DFT results

rutile TaO2 (space group P42/mnm) (type: anatase) was studied in DFT (r2SCAN), where its relative energy of the anatase form equals 29 meV per atom.